Calculated properties

Compound	Symmetry	System	Method	Work function [eV]
ruthenium diboride	-	(100) thin film, ~10 Å thick	r2SCAN+rVV10	5.08
orthorhombic Al<sub>6</sub>Rh<sub>5</sub>Ru	Immm, No. 71	(001) face, film thickness 18.9 Å	DFT (LDA)	5.01